| crystal | symmetry | system | method | result |
|---|---|---|---|---|
| yttrium aluminum nitride (YAl$_{3}$N$_{4}$) | Cm | Ba substituting for Al (BaAl), ordered alloy, Wyckoff position 2a, coordinated by 4 N at an average distance of 1.96 Å | hybrid DFT (HSE06) | d$_{min}$(Ba–N), q = +1 2.46 Å; displacement of Ba from the lattice site in charge state +1 0.12 Å; d$_{min}$(Ba–N), q = 0 2.48 Å; displacement of Ba from the lattice site in charge state 0 0.17 Å; d$_{min}$(Ba–N), q = -1 2.48 Å; displacement of Ba from the lattice site in charge state -1 0.11 Å |
| Al$_{7}$BN$_{8}$ | Cm | Ba substituting for Al (BaAl), alloy with ordered site occupancy, 4b crystallographic site with 4 adjacent nitrogen atoms, 1.90 Å away on average | hybrid DFT (HSE06) | d$_{min}$(Ba–N), q = -1 2.37 Å; displacement of Ba from the lattice site in charge state -1 0.15 Å |